Computed values

In the lab, TiO2 (I41/amd) shows a formation enthalpy of -940 kJ/mol, or -3.25 eV/atom (anatase, 298 K). With r2SCANh, we obtain for anatase (TiO2) an E_f of -3.37 eV/atom.

Calculations on pyrargyrite Ag3SbS3 with DFT (r2SCAN) yield a bulk modulus K of 30 GPa.